{"formula": "amorphous SiO2 with 4.1 F per nm²", "case": "etch step (*O)2SiF2 + CHF3(g) → (*O)SiF3 + *OCHF2 (CHF3 breaking the Si-O back bond), at the Si that starts bonded to F at 1.56, F at 1.58, O at 1.60 and O at 1.61 Å, whose 1.61 Å bond breaks, 1.45 nm² cell", "xc": "HSE06-D3(BJ)//r2SCAN+rVV10", "remark": "r2SCAN+rVV10 missed its lab check on barriers; one patch of a glass that a learned potential made; one site of one small amorphous model; the surface is metastable, as it has a lower form", "activation barrier (from the adsorbed state) [eV]": 2.78, "transition-state energy (relative to the separated reactants) [eV]": 2.50, "reverse barrier [eV]": 2.55, "overall barrier (largest rise from any state to a later one) [eV]": 2.78}
{"formula": "otherwise H-terminated Si(001)-(2×1)", "case": "reaction SiHCl3(g) → SiCl3* + H* (dissociative adsorption) at the two atoms of one dimer (bare Si and bare Si), 2.36 nm² surface cell", "xc": "r2SCAN+rVV10", "remark": "this method missed its lab check on barriers", "activation barrier (from the adsorbed state) [eV]": 0.32, "transition-state energy (relative to the separated reactants) [eV]": -0.04, "reverse barrier [eV]": 2.53, "overall barrier (largest rise from any state to a later one) [eV]": 0.32}